First-principles data

* orthorhombic WMo (space group Cmmm, orthorhombic): r²SCAN phonon cutoff energy 33 meV